{"compound": "Ba-Zn-Ga-Pb compound Ba5Zn2Ga3Pb", "space_group": "P-6m2, no. 187", "method": "r²SCAN", "magnetic moment [μB per atom]": 0.00}
{"compound": "Cs3ZnH5 (cesium zinc hydride)", "space_group": "I4/mcm, no. 140", "method": "r2SCAN+rVV10", "magnetic moment [μB per atom]": 0.00}